## bare tungsten(110), tris(cyclopentadienyl)lanthanum adsorbed, 1.13 nm² surface unit cell
rev-vdW-DF2//r2SCAN+rVV10 results
remark: this method missed its lab check on desorption; crowded by its periodic images; the adsorbed molecule has a nearly broken bond
adsorption energy of the intact molecule, negative when bound: -3.13 eV